{"formula": "ZnNi2SbO6", "sg": "R3", "xc": "DFT (r2SCAN)", "enthalpy of formation [eV atom⁻¹]": -1.4}
{"formula": "cubic BiMn7O12", "sg": "No. 204", "xc": "DFT (r2SCAN)", "enthalpy of formation [eV atom⁻¹]": -2.0}
{"formula": "orthorhombic Pd6Ag2S", "sg": "No. 65", "xc": "hybrid DFT (HSE06)", "enthalpy of formation [eV atom⁻¹]": -0.1}
{"formula": "monoclinic HfNb5B6", "sg": "No. 12", "xc": "DFT (r2SCAN)", "enthalpy of formation [eV atom⁻¹]": -0.7}
{"formula": "NiAl8Si7O28", "sg": "P1", "xc": "DFT (r2SCAN)", "enthalpy of formation [eV atom⁻¹]": -2.9}
{"formula": "tetragonal Nb5W4", "sg": "No. 139", "xc": "DFT (r2SCAN)", "enthalpy of formation [eV atom⁻¹]": 0.0}
{"formula": "V2SiO7", "sg": "Pa-3", "xc": "DFT (r2SCAN)", "enthalpy of formation [eV atom⁻¹]": -2.6}
{"formula": "NaPd2Si2", "sg": "I4/mmm", "xc": "DFT (r2SCAN)", "enthalpy of formation [eV atom⁻¹]": -0.5}
{"formula": "hexagonal Ti4SiN2", "sg": "No. 194", "xc": "DFT (r2SCAN)", "enthalpy of formation [eV atom⁻¹]": -1.4}
{"formula": "hexagonal BaPt5", "sg": "No. 191", "xc": "r²SCAN+rVV10", "enthalpy of formation [eV atom⁻¹]": -0.5}
{"formula": "rhombohedral Bi2S3", "sg": "No. 166", "xc": "r²SCAN+rVV10", "enthalpy of formation [eV atom⁻¹]": -0.4, "observed": "Bi2S3 (bismuthinite, Pnma): formation enthalpy = -34.2 kcal/mol, or -0.297 eV/atom"}
{"formula": "monoclinic Ta18RhGe11", "sg": "No. 5", "case": "no spin", "xc": "DFT (r2SCAN)", "enthalpy of formation [eV atom⁻¹]": -0.3}
{"formula": "cubic La4IrAg", "sg": "No. 216", "xc": "DFT (r2SCAN)", "enthalpy of formation [eV atom⁻¹]": -0.4}
{"formula": "tetragonal AgAlSnSe4", "sg": "No. 82", "xc": "HSE06+D3", "enthalpy of formation [eV atom⁻¹]": -0.6}
{"formula": "HfSi6Te8", "sg": "R-3", "xc": "r²SCAN+rVV10", "enthalpy of formation [eV atom⁻¹]": 0.0}
{"formula": "tetragonal MgZrN2", "sg": "No. 141", "xc": "DFT (r2SCAN)", "enthalpy of formation [eV atom⁻¹]": -1.6}
{"formula": "monoclinic In4Sb2S9", "sg": "No. 11", "xc": "r²SCAN+rVV10", "enthalpy of formation [eV atom⁻¹]": -0.6}
{"formula": "bulk Janus 2H-MoSeS", "xc": "optB86b-vdW", "enthalpy of formation [eV atom⁻¹]": -0.8}
{"formula": "hexagonal ZrAgIn", "sg": "No. 187", "xc": "DFT (r2SCAN)", "enthalpy of formation [eV atom⁻¹]": -0.2}
{"formula": "Ag2CdSiTe3S", "sg": "Cm", "xc": "r²SCAN+rVV10", "enthalpy of formation [eV atom⁻¹]": -0.3}
{"formula": "fluorite-type CoSi2", "sg": "No. 225", "xc": "DFT (PBEsol)", "enthalpy of formation [eV atom⁻¹]": -0.6, "observed": "formation enthalpy = -24.6 kcal/mol, or -0.356 eV/atom (298 K)"}
{"formula": "orthorhombic CaNiIn4", "sg": "No. 63", "xc": "r²SCAN+rVV10", "enthalpy of formation [eV atom⁻¹]": -0.4}
{"formula": "Fe3Al3Ge2", "sg": "P-1", "xc": "DFT (r2SCAN)", "enthalpy of formation [eV atom⁻¹]": 0.0}
{"formula": "β-BeO", "xc": "DFT (r2SCAN)", "enthalpy of formation [eV atom⁻¹]": -3.0, "observed": "BeO (bromellite, P63mc): formation enthalpy = -609.4 kJ/mol (298.15 K)"}
{"formula": "orthorhombic TaCr11Si24", "sg": "No. 22", "xc": "r²SCANh", "enthalpy of formation [eV atom⁻¹]": -0.1}
{"formula": "Ga3AsTe3", "sg": "Cm", "xc": "r²SCAN+rVV10", "enthalpy of formation [eV atom⁻¹]": -0.4}
{"formula": "monoclinic Ga2Se5", "sg": "No. 12", "xc": "rev-vdW-DF2", "enthalpy of formation [eV atom⁻¹]": -0.4}
{"formula": "rhombohedral Pt9Ag17Cd", "sg": "No. 160", "case": "no spin", "xc": "DFT (r2SCAN)", "enthalpy of formation [eV atom⁻¹]": -0.1}
{"formula": "BaCaTi2O6", "sg": "Amm2", "xc": "hybrid DFT (HSE06)", "enthalpy of formation [eV atom⁻¹]": -3.2}
{"formula": "monoclinic Rh7Bi4S4", "sg": "No. 12", "xc": "r²SCAN+rVV10", "enthalpy of formation [eV atom⁻¹]": -0.4}
{"formula": "Ba3RuO6", "sg": "P21/c", "xc": "DFT (r2SCAN)", "enthalpy of formation [eV atom⁻¹]": -2.3}
{"formula": "orthorhombic Ti2VO4", "sg": "No. 43", "xc": "r²SCAN+U+rVV10", "enthalpy of formation [eV atom⁻¹]": -2.8}